First-principles data

Formula; Symmetry; Theory; Energy of mixing from LaAgW2O8 and YAgW2O8 in the C2/m structure [meV/atom]
monoclinic W4Ag2YLaO16; C2; PBEsol; 5.589